Q: What does DFT-HSE06 give for BaCu$_{5}$Au$_{7}$ [Imm2, #44]?
A: The theoretical band gap is 0.00 eV.

Task: estimate the DFT-r2SCAN result for Ir6Ga3Sn2B2 [P-62m].
Answer: reflectance (450 nm) 42 %, reflectance (550 nm) 47 %, reflectance (633 nm) 47 % and reflectance (650 nm) 47 %

Q: What does r²SCAN+rVV10 give for FrRbCu2Po2 [Cm]?
A: The field gradient Vzz (Fr) is 8.73 ×10²¹ V/m², the field gradient's asymmetry (Fr) is 0.52, the field gradient Vzz (Rb) is -1.59 ×10²¹ V/m², the field gradient's asymmetry (Rb) is 0.84, the quadrupole coupling size (Rb) is 5.13 MHz and the highest NQR line (Rb) is 2.85 MHz.

Task: estimate the DFT-r2SCAN result for NiCuAl [Cmcm, #63].
Answer: volume 11.7 Å³ per atom

Task: estimate the DFT-r2SCAN result for KSi [P$\bar{4}$3n, #218].
Answer: energy above hull 0.0 meV/atom, cohesive energy 2.90 eV/atom and density 1.78 g/cm³

Q: What does DFT-HSE06 give for K3NaZr2O6 [C2/m]?
A: The theoretical least direct gap is 5.89 eV and the theoretical band gap with spin-orbit coupling is 5.89 eV.

Q: What does r²SCAN+rVV10 give for CsRbZrCl$_{6}$ [P$\bar{3}$1c, #163]?
A: The electron effective mass is 19.00 electron masses.

Q: What does DFT-r2SCAN give for Mg3Zr [Pm-3m]?
A: The interband ε2 (0.5 eV) is 43, the interband ε2 (0.75 eV) is 18, the interband ε2 (1 eV) is 35, the interband ε2 (1.25 eV) is 27, the interband ε2 (1.5 eV) is 19 and the interband ε2 (2 eV) is 13.

Q: What does DFT-r2SCAN give for RbNaSnF$_{6}$ [Pbcn, #60]?
A: The theoretical least direct gap with spin-orbit coupling is 6.34 eV.

Q: What does DFT-r2SCAN give for YRh$_{5}$InAs$_{2}$ [P4/mmm, #123]?
A: The nearest neighbours (Rh–As) is 2.37 Å, the nearest neighbours (Rh–In) is 2.81 Å, the nearest neighbours (Rh–Rh) is 2.81 Å and the nearest neighbours (Y–Rh) is 3.18 Å.

Q: What does r²SCAN+rVV10 give for C$_{8}$H$_{7}$BrO$_{4}$ [P2$_{1}$/c, #14]?
A: The electrons per atom (filled shells, Br 4p) is 4.9 and the band centre from the valence band top (filled shells, Br 4p) is -2.22 eV.

Task: estimate the r²SCAN+rVV10 shifted to the HSE06 gap result for C$_{10}$H$_{23}$NOZn [P$\bar{1}$, #2].
Answer: onset of direct absorption at 1 per μm 5.44 eV, theoretical onset above band gap 0.13 eV, onset of direct absorption at 10 per μm 6.71 eV, direct absorption at 589 nm 0.00 per μm and efficiency of an ideal solar cell 0.5 μm thick by direct absorption 0.0 %